DFT results

| Compound | Space group | Case | Functional | Result |
|---|---|---|---|---|
| FeCoB2 | Amm2 | +3% biaxial strain in the (100) plane, other dimensions held | PBEsol | average nearest-neighbor distance 1.994 angstrom; distance from cobalt to the closest atom in its first coordination shell 2.133 angstrom; maximum first-shell Co–neighbour separation r_max 2.180 angstrom |
| intermetallic Nb₄Al | Fmmm | uniaxial [001] strain of +1.5%, laterally clamped | r2SCAN | average nearest-neighbor distance 2.797 angstrom; distance from niobium to the closest atom in its first coordination shell 2.797 angstrom; maximum first-shell Nb–neighbour separation r_max 3.405 angstrom |
| Sn3VSe3Te5 | P3m1 | on the lattice of Mo3VSe3Te5 | r²SCAN+rVV10 | average nearest-neighbor distance 2.801 angstrom; average distance from the Sn site to its 6 nearest neighbors 2.943 angstrom |
| intermetallic Au₂Ag₆Bi | Immm | sheared by +0.75% between the [100] and [001] axes | r2SCAN | average nearest-neighbor distance 2.852 angstrom; distance from gold to the closest atom in its first coordination shell 2.908 angstrom; maximum first-shell Au–neighbour separation r_max 3.093 angstrom |